An H atom (neighbours Zn at 1.68 Å (which has 3 O), In at 1.98 Å (6 O); nearest O at 2.41 and 2.74 Å) at an O vacancy holding one H (charge 0; as H on metal; the missing O was bonded to 2 In, 1 Ga and 1 Zn; nearest metals In at 1.9 Å, In at 2.1 Å, Zn at 2.2 Å, Ga at 3.3 Å and Ga at 3.4 Å) in am-InGaZnO₄ was studied in HSE06 on r2SCAN geometries (remark: a learned potential made the glass; it may ionize in a larger cell; this form is never the stable one in HSE06), where its net s spin on the atom (in its PAW sphere) equals 0.003 electrons.